Li<sub>3</sub>SrMnN<sub>3</sub> in R-3 | DFT-PBE | formation energy from the elements: -0.63 eV per atom
LiBO<sub>2</sub> in Cmc2<sub>1</sub> | r2SCAN+rVV10 | formation energy from the elements: -2.56 eV per atom [measured: LiBO2 (P21/c): formation enthalpy = -1032.2 kJ/mol (298.15 K)]